Calculated properties

* P6_3mc GaN, (0001) film, -1% biaxial strain, homogeneous polarization switching via the h-BN-like structure: r2SCAN+rVV10 Psp (half the switching charge along c) 138.2 μC/cm², mean anion shift relative to the cation sublattice 1.308 Å, path-averaged effective charge of an anion -2.94 e
* Pt (111), bare, (benzene)(1,3-cyclohexadiene)ruthenium adsorbed, surface cell area 1.07 nm²: transition-state theory on optB88-vdW//r2SCAN+rVV10 (remark: not checked against measurements; a lower, reacted state exists; its electronic state is in doubt) Arrhenius desorption activation energy of the intact molecule at 250 °C 1.46 eV, base-10 logarithm of the rate constant for desorption of the intact molecule in s⁻¹ at 150 °C 1.3, base-10 logarithm of the rate constant for desorption of the intact molecule in s⁻¹ at 250 °C 4.7, base-10 logarithm of the rate constant for desorption of the intact molecule in s⁻¹ at 350 °C 6.9, base-10 logarithm of the rate constant for desorption of the intact molecule in s⁻¹ at 450 °C 8.5
* polar Pca2₁ ZrO2 containing Mg on 3.12% of cation sites together with compensating O-site vacancies on 1.56% of O sites, zero pressure, one Zr31MgO63 SQS: HSE06 on r2SCAN+rVV10 geometries (remark: not checked against measurements) calculated energy band gap (counting any defect levels) 5.14 eV
* low-density amorphous InGaZnO4 (5.53 g/cm³), O atom (bonded to 2 In and 1 Ga; 3.61 Å from the defect) at interstitial H (charge -1; as a hydroxyl; nearest metals Ga at 2.2 Å, Zn at 2.4 Å, In at 2.7 Å, Ga at 2.8 Å and Zn at 2.9 Å): LAK on r2SCAN geometries (remark: such values missed their lab check; a learned potential made the glass; metals trap two of the electrons, and in HSE06 such forms are almost never as stable as charge +1; includes a lasting rearrangement of the glass) NQCC C_Q for ¹⁷O 5.45 MHz
* AlN(0001) surface with 3/4 of the topmost Al atoms terminated by NH2 and the remaining 1/4 by NH3, C atom (in C5HF6O2, which has no bond to the surface; bonded to 3 F and C; one of 2 alike) of reacted hexafluoroacetylacetone (enol) (split into C5HF6O2 (with no bond to the surface) and H (on N)), adsorbate coverage of 1.00 per nm²: r2SCAN on r2SCAN+rVV10 geometries (remark: the slab has an unscreened polarization field; other products may be lower) ground-state Bader charge of C 1.81 e, final-state Bader charge of C, including the core-hole charge 0.90 e, Bader electrons gained by the adsorbate upon core-hole creation (overestimates the charge transfer) 0.07
* zinc-blende GaAs (F-43m), F on As's site, charge +2, atom: As with 4 Ga at 2.39 to 2.49 Å, 4.7 Å from the defect: HSE06 ΔSCF on r2SCAN geometries (remark: such values missed their lab check; one k-point can split like atoms by about 0.3 eV) binding-energy shift of the As 3d photoemission peak from its position in the defect-free material 0.58 eV
* the gas-phase dissociative ionization e⁻ + Zn(allyl)Cl → ZnCl + allyl⁺ + 2 e⁻: CCSD(T)//ωB97X-D3(BJ) (remark: not checked against measurements) thermodynamic threshold (T = 0 K) 10.75 eV
* alpha-quartz SiO2 (P3221), O-site C paired with O-site S, charge +1, C1 symmetry, local vibrational mode: the only one, in a phonon gap: r2SCAN (remark: its lab check passed, but had no case like this) harmonic vibrational frequency shift on substituting ¹³C for the defect's ¹²C -29.4 cm-1
* O vacancy with 2 neighboring O replaced by 2 N, near the a-HfO2/a-In3GaZn2O8 interface, in the amorphous HfO2, 0.1 Å away from interface 1: HSE06 (remark: one site in one model; the defect moves or rebonds away from this site; this method missed its lab check) a_iso (14N, atom with the most spin, q = +3) 20.2 MHz
* amorphous In-Ga-Zn oxide (In:Ga:Zn = 1:3:2), In atom (bonded to 6 O; 3.14 Å from the defect) at an O vacancy holding two H (charge +2; as one H on metal and a hydroxyl; the missing O was bonded to 1 Ga and 3 Zn; nearest metals Ga at 1.7 Å, Zn at 2.1 Å, Zn at 2.2 Å, Zn at 2.7 Å and Ga at 3.0 Å): HSE06 on r2SCAN geometries (remark: such values missed their lab check, which had only other elements; a learned potential made the glass; includes a lasting rearrangement of the glass) ¹¹⁵In nuclear quadrupole coupling constant (C_Q) 190 MHz
* Ru (0001), bare, reaction [C2H5O]* + Ru(chd)(CO)3 → [C2H5O]Ru(chd)(CO)2* + CO (Ru(chd)(CO)3 = tricarbonyl(1,3-cyclohexadiene)ruthenium) at a full inhibitor layer of ethanol (bound by EtOH → C2H5O* + ½ H2; 5.7 per nm²), surface cell area 1.57 nm²: optB88-vdW//r2SCAN+rVV10 (remark: not checked against measurements; a spectator ligand has slipped on or left its metal) energy of the adsorbed products relative to the separated reactants -0.20 eV, ΔE, separated reactants → separated products 1.22 eV
* amorphous In-Ga-Zn-O (In:Ga:Zn = 2:1:1), O atom (bonded to 2 In and 2 Zn; 3.74 Å from the defect) at an O vacancy (charge 0; the missing O was bonded to 3 In; nearest metals In at 1.7 Å, In at 1.9 Å, In at 2.3 Å, In at 3.1 Å and Ga at 3.3 Å): r2SCAN (remark: such values missed their lab check; a learned potential made the glass) NQCC C_Q for ¹⁷O 0.91 MHz, quadrupolar asymmetry parameter ηQ 0.65
* amorphous In-Ga-Zn-O (In:Ga:Zn = 2:2:1), O atom (bonded to 2 In and 1 Ga; 3.49 Å from the defect) at interstitial H (charge -1; as H on metal; nearest metals In at 1.7 Å, In at 3.1 Å, In at 3.2 Å, Ga at 3.4 Å and Ga at 3.5 Å): r2SCAN (remark: such values missed their lab check; a learned potential made the glass; usually not the lowest form at this charge; includes a lasting rearrangement of the glass) NQCC C_Q for ¹⁷O 5.48 MHz, quadrupolar asymmetry parameter ηQ 0.54
* Cu (111), bare, inhibitor layer of benzoic acid (bound by PhCOOH → C7H5O2* + ½ H2), surface cell area 1.48 nm²: r2SCAN+rVV10 (remark: this method missed its lab check on layers' densities and losses) ΔE per molecule added, θ = 4 → 4.7 nm⁻² -1.40 eV, ΔE per molecule added, θ = 4.7 → 5.4 nm⁻² -0.59 eV, ΔE per molecule added, θ = 5.4 → 6.1 nm⁻² 1.99 eV
* gaseous InH3, name: indium trihydride: PBE0-D3(BJ)//ωB97X-D3(BJ) (remark: not checked against measurements) vertical ionization potential 10.46 eV, IP_ad (cation is a complex of weakly interacting fragments) 9.46 eV, vertical EA 0.39 eV, adiabatic electron affinity (EA_a) 0.58 eV, anion vertical electron detachment energy (VEDE) 1.16 eV
* Si, substitutional B atom paired with a substitutional In atom, charge -1, C3v symmetry, atom: the defect's B, with 3 Si and 1 In as neighbours: r2SCAN highest local vibrational mode (LVM) frequency with only this atom allowed to move 605 cm-1, single-atom vibrational frequency along the axis of intermediate stiffness with all other atoms frozen 597 cm-1, single-atom vibrational frequency in the softest direction with all other atoms frozen 425 cm-1
* single Hf atom on S-deficient freestanding monolayer 1T-PtS2, with a closest pair of S atoms removed from the top and bottom surfaces: r2SCAN+rVV10 (remark: this method missed its lab check; the empty opening is metastable; a lower state that displaces an atom of the sheet isn't counted; a site away from the opening is lower) binding energy at the most stable site, relative to the free atom (positive = bound) 8.49 eV, energy change on moving one Hf atom from the bulk to its most stable site -1.80 eV, energy change from an adatom on the pristine sheet to the most stable site -2.66 eV
* cassiterite (SnO2), O vacancy paired with a H interstitial defect, charge +1, atom: O with 3 Sn at 2.05 to 2.10 Å, 2.6 Å from the defect: HSE06 ΔSCF on r2SCAN geometries (remark: such values missed their lab check; the H fills the vacancy) binding-energy shift of the O 1s photoemission peak from its position in the defect-free material 0.57 eV
* F-doped amorphous In-Zn-O (one F_O, In:Zn = 2:1), O site originally coordinated by Zn (1.90 Å) and two In (2.05 and 2.08 Å): DD-PBE0 (remark: a learned potential made the glass; not checked against measurements; one site in one model) energy of reaction of ½F2 with the oxygen vacancy of charge 0 to give a filled site of charge +1 (Fermi level at the bottom of the conduction band, negative if energetically favourable) -3.86 eV, energy of reaction of ½F2 with the oxygen vacancy of charge +2 to give a filled site of charge +1 (Fermi level at the bottom of the conduction band, negative if energetically favourable) -3.84 eV
* unsupported (112) nanosheet comprising 5 cationic layers of t-Hf0.5Zr0.5O2 (P42/nmc), Miller indices referred to a 3.6 × 3.6 × 5.2 Å cell, alternating Hf and Zr planes, clean surface: one-shot HSE06 on r2SCAN+rVV10 orbitals and geometries (remark: not checked against measurements; the film left that phase as it relaxed, and what it became depends on the search; the k-mesh can miss a band edge) energy from the valence band maximum to the vacuum level (average of both surfaces) 7.12 eV, electron affinity averaged over both surfaces 2.18 eV, calculated energy band gap (counting any surface states) 4.94 eV
* S substituting for Ni at the coincidence interface of Si-terminated NiSi2(111) with Ti-terminated TiN(111), one solute atom per 0.88 nm², matched at 7:12 surface cells, rotated by 10.9°, TiN strained by -2.8% and -2.8%: r2SCAN (remark: this method missed its lab check; an idealized interface, with no sites tried inside the TiN; the conductor would break within itself first) Δ(2γ_int) per solute atom in the Rice-Wang model, solute on the TiN fracture surface (negative = embrittling) -3.10 eV, ΔW_sep (solute on the TiN fracture surface) -0.56 J/m2
* amorphous HfO2 with 6.7 OH per nm², surface O atom (bonded to Hf, and to Ti of the adsorbate; 0.2 Å above the adsorbate-free surface's top heavy atom) beside intact adsorbed TiCl4, coverage 0.84 per nm²: r2SCAN ΔSCF on r2SCAN+rVV10 geometries (remark: its lab check passed, but had no case like this; one small patch, and a learned potential made the glass; a bond of the surface opens) O 1s binding energy (referenced to the vacuum level of the adsorbate-free surface, calibrated to one measured line) 534.75 eV, binding energy offset of the oxygen 1s photoemission peak from the substrate's own peak 0.40 eV, O 1s core-level shift excluding final-state screening, relative to the same line of the substrate 0.46 eV, O 1s XPS shift due to final-state effects, measured from the substrate's own peak -0.06 eV
* O-site F dopant in amorphous InGaZnO (In/Ga/Zn = 2/3/1), O site, first shell in the undefected cell: 2 Ga at 1.95, 2.12 Å + 2 In at 2.13, 2.30 Å: HISS (remark: a learned potential made the glass; not checked against measurements; one site in one model) transition level ε(-/+) measured down from the CBM -0.34 eV
* H2PO4⁻-assisted hydrolysis of the Si–O bond in SiF3-OSi(OH)3 (SiO2 cluster model) in aqueous solution, extra explicit waters: 3, etchant: 1 M, mechanism: associative: ωB97M-V/SMD//B3LYP-D4 (remark: this method missed its lab check; a lower path may exist) gas-phase electronic component of the free-energy barrier at 25 °C 115.1 kJ/mol, implicit solvation contribution to the free energy barrier at 25 °C -65.6 kJ/mol, ZPE contribution to ΔG‡ at 25 °C -1.8 kJ/mol, thermal enthalpy part of the Gibbs energy barrier at 25 °C 1.3 kJ/mol, -TΔS term in the Gibbs free energy barrier at 25 °C -3.4 kJ/mol
* H loss from cyclo[CH2CH2CH2CH2CH]* to the surface, giving cyclo[CH2CH2CH2CHCH]* + H*, on W(110): harmonic transition-state theory on optB88-vdW//rev-vdW-DF2 (remark: the same calculation in rev-vdW-DF2 missed its lab check on barriers) 200 °C forward rate constant, log10(k/s⁻¹) 11.8, 300 °C forward rate constant, log10(k/s⁻¹) 12.0, 400 °C forward rate constant, log10(k/s⁻¹) 12.2, log10 of the reverse rate constant in s⁻¹ at 300 °C, per site at unit coverages 5.1
* *HCN → *CN + *H on t-WSi2(112) (tetragonal phase, Si-terminated): RPBE//rev-vdW-DF2 (remark: the surface itself rearranges) reaction barrier measured from the adsorbed reactant 1.10 eV
* gas-phase proton-transfer reaction WO2Cl2 + HI → WO2ClI + HCl: CCSD(T)//ωB97X-D3(BJ) (remark: the same calculation in ωB97M-V missed its lab check on activation energies; its basis overbinds saddles with such heavy atoms, so the barrier is probably too low) enthalpic barrier at 298 K from infinitely separated reactants along the singlet reaction path 53.3 kJ/mol
* cleavage of hydrogen from surface-bound CH3CH2CH3, with CH3CHCH3 and H both staying adsorbed, on NiSi2(111) terminated by silicon: rev-vdW-DF2 (remark: this method missed its lab check) reaction barrier measured from the adsorbed reactant 1.45 eV, apparent activation barrier, referenced to the gas-phase reactant 1.16 eV
* gaseous Ga(OAc), name: (acetato)gallium: ωB97X-D3(BJ) ZPVE 1.384 eV, lowest harmonic wavenumber ν̃_min 47 cm-1, ω_max (harmonic) 3194 cm-1
* tetragonal (P42/nmc) ZrO2 with Ca on 3.12% of the cation sites, compensating vacancies on 1.56% of the O sites and uncompensated vacancies on 1.56% of the O sites, stress-free, one quasi-random Zr31CaO62 cell: PBEsol (remark: not checked against measurements) smallest of the three pseudocubic lattice parameters 5.075 Å, intermediate pseudocubic lattice parameter 5.078 Å, longest pseudocubic lattice constant 5.163 Å
* crystalline Sc(acac)3, molecular crystal, space group Pbca, 8 formula units per primitive cell, hypothetical packing copied from the V analogue: PBE0-D4//rev-vdW-DF2 (remark: the same calculation in rev-vdW-DF2 missed its lab check on differences between like compounds; melting and decomposition are ignored; this method overstates metal-organics' vapor pressures, on average over tenfold; a very soft mode may overstate the entropy and pressure) log10 of the 25 °C saturation vapor pressure in Pa -1.8, log10 of the 75 °C saturation vapor pressure in Pa 1.4, log10 of the 125 °C saturation vapor pressure in Pa 3.7, log10 of the 175 °C saturation vapor pressure in Pa 5.5, sublimation temperature at 1 Torr vapor pressure 363 K
* reaction cyclo[C(CH2CH3)CH2CH2CHCH]* → EtCpH* + H* on Ni/Si-terminated NiSi(111), EtCpH: 1-ethylcyclopentadiene: harmonic transition-state theory on rev-vdW-DF2 (remark: this method missed its lab check on barriers) 200 °C forward rate constant, log10(k/s⁻¹) 1.0, 300 °C forward rate constant, log10(k/s⁻¹) 3.1, 400 °C forward rate constant, log10(k/s⁻¹) 4.5, log10 of the reverse rate constant in s⁻¹ at 300 °C, per site at unit coverages 4.0